Computed values

Task: estimate the PET-OMat-S (machine-learned potential) result for InMnScSe3 in Cmcm, No. 63 (remark: not the ground state; without LO-TO splitting).
Answer: highest zone-center phonon frequency 268 cm⁻¹

Q: What does Stillinger-Weber (force field) give for HgSTe4Zn4 in Imm2, No. 44 (remark: without LO-TO splitting)?
A: The highest zone-center phonon frequency is 411 cm⁻¹.